Simulation summary

Formula; Space group; Method; Result
monoclinic NaFe(TeO3)2; #14; DFT-r2SCAN; "max. atomic moment 3.94 Bohr magnetons; saturation magnetisation μ_0M_s 0.00 T; energy change from FM to the most stable non-FM ordering -10.8 meV per magnetic atom"
rhombohedral BeZr6Cl12; #148; r2SCAN+rVV10; net magnetic moment μ 0.00 Bohr magnetons per atom